Task: estimate the HSE06@PBE result for the chalcopyrite magnesium silicon arsenide(110) surface (t_film = 10.5 Å).
Answer: electron affinity χ 4.02 eV

Q: What does DFT (LDA) give for the tetragonal Sn4PbSe5(110) surface (I4/mmm) (t_film = 12.0 Å)?
A: The electron affinity χ is 3.89 eV.

Task: estimate the HSE03 result for a (100) thin film of zirconium oxide (thickness ~9 Å, Hf replacing the outermost Zr atoms).
Answer: electron affinity χ 1.68 eV

In experiments on MnO2 (β, P42/mnm), the electron affinity is 5.29 eV (pyrolytic, n-type, high vacuum after heat treatment).
Task: estimate the DFT-PBEsol result for the β-manganese dioxide(100) surface (t_film = 4.5 Å) (remark: not the ground state).
Answer: electron affinity χ 6.63 eV

Task: estimate the DFT (r2SCAN) result for the silicon(001) surface (6.8 Å slab, dangling bonds saturated with H).
Answer: electron affinity χ 3.54 eV

Task: estimate the MS2 result for a (110) film of BN (about 9 Å thick).
Answer: electron affinity χ 4.06 eV

Q: What does DFT (r2SCAN) give for the α-LiFeO2-type lithium indium oxide(110) surface (t_film = 4.6 Å)?
A: The electron affinity χ is 3.72 eV.

Task: estimate the DFT (LDA) result for the rhombohedral YNaAsBr(11-20) surface (R3m) (t_film = 8.2 Å).
Answer: electron affinity χ 2.95 eV

Experiment gives In2O3 (Ia-3) an electron affinity of 4.5 eV.
Q: What does DFT (r2SCAN) give for the corundum-type indium sesquioxide(0001) surface (t_film = 7.4 Å)?
A: The electron affinity χ is 4.65 eV.

Q: What does optB88-vdW give for the 3C-silicon carbide(110) surface (F-43m) (7.7 Å slab, dangling bonds saturated with H)?
A: The electron affinity χ is 3.12 eV.

Task: estimate the DFT-PBEsol result for a neutral Cr vacancy (6-fold site) in a sheet of Cr3AlO4Cl4 (24-atom cell) (remark: doubtful).
Answer: electron affinity χ 6.09 eV

Task: estimate the hybrid DFT (HSE06) result for the (11-20) surface of ScAlN2 (P3m1) (10.0 Å film).
Answer: electron affinity χ 1.75 eV

Q: What does DFT-PBEsol give for the tetragonal bismuth oxyselenide(101) surface (I4/mmm) (t_film = 11.1 Å)?
A: The electron affinity χ is 3.31 eV.

Q: What does vdW-DF-C09 give for a freestanding sheet of monoclinic ZrHf2S3Se3 (Cm) (1-layer-thick film) (remark: doubtful)?
A: The electron affinity χ is 5.15 eV.

Measurements on HfO2 (phase not stated) find an electron affinity of 2.5 eV.
Q: What does DFT (r2SCAN) give for the orthorhombic hafnium dioxide(100) surface (Pca21) (t_film = 10.4 Å) (remark: doubtful: the cells may differ in a second way, such as a distortion that only some of them made, so their differences needn't come from the stated change)?
A: The electron affinity χ is 2.86 eV.

Q: What does HSE06@PBE give for the rhombohedral ordered CdS0.5Se0.5(11-20) surface (R3m) (t_film = 8.4 Å)?
A: The electron affinity χ is 4.05 eV.

Task: estimate the hybrid DFT (HSE06) result for a (100) thin film of SnGeSiN4 (~14 Å thick, indexed on the ordered crystal's axes).
Answer: electron affinity χ 4.83 eV

Task: estimate the HSE06@PBE result for the tetragonal hafnium orthosilicate(110) surface (I41/amd) (t_film = 9.3 Å).
Answer: electron affinity χ 2.88 eV

Q: What does DFT (LDA) give for the trigonal ordered Mg0.5Zn0.5O(11-20) surface (P3m1) (t_film = 4.9 Å)?
A: The electron affinity χ is 3.95 eV.

Measurements on AgCl (Fm-3m) find an electron affinity of 3 eV.
Q: What does PW91 give for the NaCl-type silver(I) chloride(110) surface (t_film = 3.8 Å)?
A: The electron affinity χ is 4.33 eV.

Q: What does DFT-PBEsol give for the monoclinic Ge4S2SeTe(010) surface (Cm) (t_film = 9.9 Å)?
A: The electron affinity χ is 4.15 eV.

Task: estimate the DFT-PBEsol result for the trigonal InScYN3(11-20) surface (P3m1) (t_film = 6.6 Å).
Answer: electron affinity χ 2.93 eV

Q: What does DFT (LDA) give for the rhombohedral SnPbO2(11-20) surface (R3m) (t_film = 5.7 Å)?
A: The electron affinity χ is 3.74 eV.

Q: What does SCAN give for the zinc-blende mercuric selenide(110) surface (F-43m) (t_film = 17.4 Å)?
A: The electron affinity χ is 5.22 eV.